Computed values

At the rev-vdW-DF2 level, solid Ga(C9H15N2)2(Me) (C9H15N2 has SMILES CC(C)(C)NCc1ccc[n-]1) (molecular solid, P21/c, 8 f.u. per primitive cell, assumed isostructural with the aluminum analogue) shows a mean Ga-N bond length of 1.972 Å, a mean Ga-C bond length of 1.955 Å, a shortest intermolecular C-H contact of 2.50 Å, a shortest intermolecular H-H contact of 2.20 Å, a shortest intermolecular N-H contact of 2.72 Å and a shortest intermolecular Ga-C contact of 4.35 Å.